Calculations on V substituting for Hf in HfTiSnS6 [P3m1] (1 in 4) with rVV10 yield a net magnetic moment of the simulation cell (spin only) of 1 Bohr magnetons and a largest atomic spin magnetic moment of 1.051 Bohr magnetons.
With r2SCAN+SOC, we obtain for Pd substituting for Ca in Ca2Al2O5 [Ima2] (25% Pd) a net magnetic moment of the simulation cell (spin only) of 1.988 Bohr magnetons, a largest atomic spin magnetic moment of 1.320 Bohr magnetons and a largest orbital moment magnitude on any atom of 0.153 Bohr magnetons.